Calculated properties

| Crystal | Space group | Case | Theory | Result | observed |
|---|---|---|---|---|---|
| ordered CdS0.75Se0.25 | No. 156 | -0.5% (0001) biaxial strain | PBE | lattice constant a 4.224 Å; lattice constant c 13.90 Å; density 4.830 g/cm³; mean distance to the nearest neighbour 2.581 Å; shortest distance from Se to its first shell of neighbours 2.642 Å; longest distance from Se to its first shell of neighbours 2.684 Å | - |
| mercury indium gallium telluride HgInGaTe4 | No. 82 | +2.25% (001) biaxial strain | PBE | lattice constant a 6.559 Å; lattice constant c 11.91 Å; density 5.806 g/cm³; mean distance to the nearest neighbour 2.732 Å; shortest distance from Ga to its first shell of neighbours 2.674 Å; longest distance from Ga to its first shell of neighbours 2.674 Å | - |
| InGaAsSb | Pmm2 | +1.5% biaxial strain in the (001) plane | PBEsol | lattice constant a 4.351 Å; lattice constant b 4.391 Å; lattice constant c 6.030 Å; density 5.495 g/cm³; mean distance to the nearest neighbour 2.597 Å; shortest distance from As to its first shell of neighbours 2.540 Å | - |
| tantalum niobium nitride TaNb2N3 | No. 187 | +1.5% (0001) biaxial strain | PBEsol | lattice constant a 2.975 Å; lattice constant c 8.542 Å; density 10.37 g/cm³; mean distance to the nearest neighbour 2.228 Å; shortest distance from Ta to its first shell of neighbours 2.227 Å; longest distance from Ta to its first shell of neighbours 2.227 Å | - |
| face-centered cubic rhenium | - | - | PBE | lattice constant a 3.913 Å; density 20.64 g/cm³; mean distance to the nearest neighbour 2.767 Å | Re (hcp, P63/mmc): density = 21 g/cm³ (293 K) |
| K7MnAs4 | Pmn21 | - | PBE | lattice constant a 10.37 Å; lattice constant b 9.140 Å; lattice constant c 8.387 Å | - |
| C1 N1 Zr2 | No. 164 | - | r2SCAN | lattice constant a 3.294 Å; lattice constant c 16.09 Å; density 6.869 g/cm³; mean distance to the nearest neighbour 2.303 Å | - |
| intermetallic AlCu | No. 123 | +2% (110) biaxial strain | PBE | lattice constant a 2.875 Å; lattice constant c 3.354 Å; density 5.427 g/cm³; mean distance to the nearest neighbour 2.611 Å; shortest distance from Cu to its first shell of neighbours 2.611 Å; longest distance from Cu to its first shell of neighbours 2.875 Å | unstrained AlCu (η, C2/m): density = 5.31 g/cm³ |
| barium indium chromium oxide BaInCrO4 | No. 174 | - | PBE+U | lattice constant a 9.974 Å; lattice constant c 3.282 Å | - |
| Mo1 Re1 S2 Te2 | No. 6 | - | PBE+D3(BJ) | lattice constant a 5.790 Å; lattice constant b 3.242 Å; lattice constant c 13.30 Å; density 8.022 g/cm³; mean distance to the nearest neighbour 2.491 Å; β of the conventional cell 93.87 ° | - |
| As1 Nb3 P2 | No. 8 | Cm-ordered, unlike-pair fraction 42% | PBEsol | lattice constant a 11.88 Å; lattice constant b 3.356 Å; lattice constant c 10.09 Å; density 7.162 g/cm³; mean distance to the nearest neighbour 2.529 Å; β of the conventional cell 106.5 ° | - |
| copper indium diselenide | No. 160 | under uniaxial strain of +1% in the [11-20] direction | PBEsol | lattice constant a 4.069 Å; lattice constant c 19.97 Å; density 5.808 g/cm³; mean distance to the nearest neighbour 2.451 Å; shortest distance from Cu to its first shell of neighbours 2.390 Å; longest distance from Cu to its first shell of neighbours 2.484 Å | unstrained CuInSe2 (I-42d): density = 5.75 g/cm³ |